DFT results

clean Cu(111), reaction Hf(NMe2)4 → C8H23HfN4* + H* (by C-H scission; Hf(NMe2)4 = tetrakis(dimethylamido)hafnium) at a full inhibitor layer of 3-hexyne (bound by hexyne → C6H9* + ½ H2; 2.7 per nm²), less one molecule per cell,, 1.48 nm² cell by r2SCAN+rVV10 (remark: not checked against measurements; the inhibitors move aside, over an unknown barrier) → reaction energy (from the separated reactants to the adsorbed products) -0.27 eV
aqueous cleavage of the Si-N bond of Si(OSi(OH)3)(OH)2-NHSiH3 (a cluster model of nitride with silica on it) by HF with H3O⁺, 3 further explicit waters, etchant at 1 mol/L, its parts already together, associative path by ωB97M-V/SMD//B3LYP-D4 (remark: this method missed its lab check; ωB97M-V's Si-N barriers are far below those from measured etch rates) → gas-phase electronic part of the Gibbs energy barrier at 25 °C -155.8 kJ/mol, continuum solvation part of the Gibbs energy barrier at 25 °C 87.9 kJ/mol, zero-point part of the Gibbs energy barrier at 25 °C 29.6 kJ/mol, thermal enthalpy part of the Gibbs energy barrier at 25 °C -6.7 kJ/mol, entropic (-TΔS) part of the Gibbs energy barrier at 25 °C 71.6 kJ/mol